Simulation summary

Crystal; Symmetry; Functional; Effective density of valence states at 300 K [per cm³]; Distance to the next valence band of its spin [eV]; Distance to the valence top of the other spin [eV]
BaMnF5; P2_12_12_1; r²SCAN+U; 1.2e+20; 0.00; 2.38
ScAmO3; Pnma; r²SCAN; 8e+19; 0.04; 2.15
low-temperature rhombohedral GaMo4S8; -; r²SCAN; 3.4e+20; 0.03; 0.09
LiCuUS3; Cmcm; r²SCAN; 4.4e+20; 0.00; 0.74
MnFe3V2(PO4)6; P1; r²SCAN+U; 7.2e+20; 0.21; 0.26
MnNpBr5; C2/c; r²SCAN+U+rVV10; 1.1e+20; 0.10; 1.95
CaFe2Ti2(PO4)6; R3; r²SCAN+U; 6.8e+20; 0.00; 0.12
KHgPuS3; Cmcm; r²SCAN+rVV10; 1.1e+20; 0.00; 1.50
Ga2V2O7; C2/c; r²SCAN+U; 1.1e+20; 0.00; 2.38
V2OF5; P1; r²SCAN+U; 1.5e+21; 0.02; 0.01
Na3ScNp2Se6; C2/m; r²SCAN+rVV10; 3.1e+19; 0.00; 1.65
BiNpCl6; R-3; r²SCAN+rVV10; 1.7e+20; 0.08; 2.24